Calculated properties

1. Zr$_{2}$La$_{2}$O$_{5}$Te$_{2}$(101) slab (space group I4/mmm, No. 139), 8.1 Å thick film: PBEsol surface formation energy 0.74 J/m2